amorphous In-Zn oxide (In:Zn = 5:1), In atom (bonded to 5 O; to 6 O without the defect; 1.81 Å from the defect) at an O vacancy (charge +2; the missing O was bonded to 4 In; nearest metals In at 1.8 Å, In at 2.4 Å, In at 2.9 Å, In at 3.0 Å and Zn at 3.2 Å); r²SCAN (remark: such values missed their lab check, which had only other elements; a learned potential made the glass); quadrupole coupling C_Q of ¹¹⁵In: -197 MHz; field-gradient asymmetry η: 0.80
bilayer of GaSe-type Ga2SSe (Se-Ga-Ga-S from the bottom) on ZrS2 in AbC BaaB stacking, atomic planes listed from the bottom, A/B/C for anions, layers strained to share one in-plane unit cell; rev-vdW-DF2 with spin-orbit coupling (remark: not checked against measurements); valence band maximum relative to the vacuum above (at 0.21 of the way from Γ to K): -6.250 eV; share of the valence band maximum on layer 1 from the bottom: 10 %; share of the valence band maximum on layer 2 from the bottom: 90 %; conduction band minimum relative to the vacuum above (at M): -5.723 eV; share of the conduction band minimum on layer 1 from the bottom: 99 %; share of the conduction band minimum on layer 2 from the bottom: 1 %
hydrogen loss from adsorbed CH2CHCCH (CH2CHCCH* → CH2CHCC* + H*) on the Si/Ti-terminated C54-TiSi2(131) slab with bulk axes a < b < c; rev-vdW-DF2 (remark: this method missed its lab check); activation barrier from the adsorbed reactant: 1.12 eV; energy of the transition state relative to the gas-phase reactant: -2.43 eV
a-GaZnO (Ga:Zn = 1:2), O atom (bonded to 1 Ga and 3 Zn; 2.60 Å from the defect) at an O vacancy holding one H (charge -1; as H on metal; the missing O was bonded to 4 Zn; nearest metals Zn at 1.8 Å, Zn at 1.8 Å, Zn at 2.0 Å, Zn at 2.2 Å and Ga at 3.1 Å); r²SCAN (remark: such values missed their lab check; a learned potential made the glass; it may ionize in a larger cell; metals trap two of the electrons, and in HSE06 such forms are almost never as stable as charge +1); quadrupole coupling C_Q of ¹⁷O: 2.54 MHz; field-gradient asymmetry η: 0.85